First-principles data

double perovskite CrAgCs₂Br₆ by r2SCAN+U → formation energy -1.34 eV atom⁻¹
Fe₃Rb₄Cl₁₂ in I4/mmm by HSE06 → formation energy -1.59 eV atom⁻¹
NaFeCl₄ (sodium tetrachloroferrate(III)) in P2₁2₁2₁ by r2SCAN+U → formation energy -1.39 eV atom⁻¹
Be₃P₂ (triberyllium diphosphide) in P4̄m2 by r2SCAN+rVV10 → formation energy -0.32 eV atom⁻¹
CoZr₂P in P2₁/m by r2SCAN → formation energy -0.96 eV atom⁻¹
Rb2NaGdF6 in I4/m by r2SCAN+rVV10 → formation energy -3.56 eV atom⁻¹
TaSr₂TlO₆ in P2₁/c by r2SCAN → formation energy -2.68 eV atom⁻¹
monoclinic indium(II) selenide in C2/m by vdW-DF3-opt2 → formation energy -0.48 eV atom⁻¹; vs experiment: InSe (phase not stated): formation enthalpy -118 kJ/mol (298.15 K)